formula  symmetry  functional  remark  formation energy referenced to the Fm3̄m phases of Sc₂CdGa and Sc₂LiGa [meV/atom]
Sc-Li-Cd-Ga compound Sc₆LiCd₂Ga₃  Immm  r2SCAN+rVV10  doubtful: it includes the strain energy of another functional's geometry  -9.873